Simulation summary

compound & symmetry & measured & functional & remark & energy of formation [eV/atom] \\
\hline
SrGa$_{3}$ & #166 & - & DFT-LDA & doubtful: it includes the strain energy of another functional's geometry & -0.37 \\
Sr$_{2}$CaO$_{2}$ClBr & #107 & - & GGA-PBEsol & - & -2.63 \\
ZnGa$_{2}$SnN$_{4}$ & #121 & - & DFT-LDA & - & -0.47 \\
AgGaS$_{2}$ & #160 & AgGaS2 (I-42d): formation enthalpy -302.8 kJ/mol (298 K, EMF) & RPA@r2SCAN & - & -0.55 \\
KLi$_{2}$SbSe$_{2}$S$_{2}$ & #42 & - & mBEEF & - & -0.98 \\
Zr$_{4}$ZnInN$_{2}$ & #187 & - & HSE & - & -1.13 \\
Sr$_{2}$AlO$_{4}$ & #139 & - & GGA-PBEsol & - & -2.75 \\
Ba$_{8}$P$_{4}$SO & #12 & - & MACE-MPA-0 (machine-learned potential) & - & -1.27 \\
NaP$_{3}$ & #166 & - & GGA-PBEsol & - & 0.31 \\
MgMoCu$_{2}$ & #123 & - & PET-OMAD-S (machine-learned potential) & - & 0.14 \\
In$_{3}$AsS$_{3}$ & #8 & - & r²SCAN & - & -0.62 \\
CdIn$_{2}$GeSb$_{4}$ & #121 & - & HSE & - & -0.12 \\